the C54 TiSi2 (011) twin boundary with Ta substituting for Si (areal solute density 0.88 atoms/nm², lattice parameters ordered a < b < c) was studied in RPBE (remark: not checked against measurements), where its segregation energy at the most favorable site relative to the corresponding bulk TiSi2 site, negative if segregating equals -0.13 eV.